Q: What does DFT-PBEsol give for PtNiSi2 (P2_1) (+3% biaxial strain in the (001) plane, other dimensions held)?
A: The mean distance to the nearest neighbour is 2.371 Å, the shortest distance from Pt to its first shell of neighbours is 2.422 Å and the longest distance from Pt to its first shell of neighbours is 2.935 Å.

Q: What does DFT-PBE give for CdHgBe3Se5 (Imm2) (+2.4% uniaxial strain along [100], other dimensions held)?
A: The mean distance to the nearest neighbour is 2.372 Å, the shortest distance from Hg to its first shell of neighbours is 2.685 Å and the longest distance from Hg to its first shell of neighbours is 2.686 Å.

Q: What does DFT-PBE give for TaVO5 (Pm) (on the lattice of TaNbO5)?
A: The mean distance to the nearest neighbour is 1.871 Å and the mean distance from the V site to its 6 nearest neighbours is 2.001 Å.

Task: estimate the DFT-PBEsol result for Co6PdGaN2 (P4/mmm) (+3% shear strain between [110] and [001]).
Answer: mean distance to the nearest neighbour 1.999 Å, shortest distance from Ga to its first shell of neighbours 2.539 Å and longest distance from Ga to its first shell of neighbours 2.624 Å

Q: What does rev-vdW-DF2 give for MgCuO2 (P4/nmm) (on the lattice of MgSnO2)?
A: The mean distance to the nearest neighbour is 1.976 Å and the mean distance from the Cu site to its 4 nearest neighbours is 1.982 Å.

Q: What does DFT-PBEsol give for a freestanding sheet of BiSbTa2O4S4?
A: The mean distance to the nearest neighbour is 2.185 Å, the height between the outermost atoms is 2.646 Å, the lattice constant a is 6.786 Å, the lattice constant b is 13.06 Å and the mean distance from the Sb site to its 3 nearest neighbours is 2.492 Å.

Task: estimate the DFT-PBEsol result for a freestanding sheet of Al4Te2SeS.
Answer: mean distance to the nearest neighbour 2.501 Å, height between the outermost atoms 5.077 Å, lattice constant a 3.849 Å, lattice constant b 6.658 Å and mean distance from the Al site to its 4 nearest neighbours 2.542 Å

Task: estimate the DFT (r2SCAN) result for Nb4TiN5 (I4/mmm) (+1% biaxial strain in the (100) plane, other dimensions held).
Answer: mean distance to the nearest neighbour 2.162 Å, shortest distance from N to its first shell of neighbours 2.065 Å and longest distance from N to its first shell of neighbours 2.310 Å